Calculated properties

When Se_{P} in AsNa2PRe2 (space group #99) (doped at 1 in 4, biaxially strained by +3% in the (001) plane) is calculated with LDA (remark: doubtful: it includes the strain energy of another functional's geometry), the substitution energy is 0.48 eV.

We ran r2SCAN on Cu_{Si} (next to 3 Ni and 6 Pd) in NiPdSi (space group #157) (substitution level 1/9) and found that its substitution energy is 1.79 eV.

When Ga_{Sn} (site 2 of 3) in Si7Sn3 (space group #160) (substitution level 1/12) is calculated with LDA (remark: doubtful: it includes the strain energy of another functional's geometry), the substitution energy is -0.12 eV.

When Ru_{Nb} in NbS4V (space group #187) (substitution level 1/4) is calculated with rVV10, the substitution energy is 0.85 eV.

We ran PET-OMat-S (machine-learned potential) on As_{Si} in Li2MgSi (space group #215) (substitution level 1/8) and found that its substitution energy is -0.85 eV.

When I_{S} (next to 3 Pt) in PtS4Sn (space group #164) (substitution level 1/16) is calculated with LDA (remark: doubtful: it includes the strain energy of another functional's geometry), the substitution energy is 0.89 eV.

When Sn_{Pb} in galena (PbS) (substitution level 1/16) is calculated with PBE (remark: doubtful), the substitution energy is 0.32 eV.

We ran PET-OMat-S+D3(BJ) (machine-learned potential) on As_{S} in CuGaSTe (space group #24) (substitution level 1/8) and found that its substitution energy is 1.16 eV.

When As_{P} in In2PSb (space group #160) (substitution level 1/7) is calculated with PET-OMAD-S (machine-learned potential), the substitution energy is -0.12 eV.

We ran PBEsol+D3 on Li_{Zn} in BeO2Zn (space group #156) (substitution level 1/9) (remark: doubtful: it includes the strain energy of another functional's geometry) and found that its substitution energy is -0.09 eV.

We ran PET-OMAD-S (machine-learned potential) on Cd substituting for Bi in BiRuO3 (space group R3c) (1 in 6) and found that its substitution energy is 0.25 eV.

When Sb_{Te} in PtSTe (space group #164) (substitution level 1/8) is calculated with PET-MAD-S 1.6 (machine-learned potential) (remark: doubtful: it includes the strain energy of another functional's geometry), the substitution energy is 0.04 eV.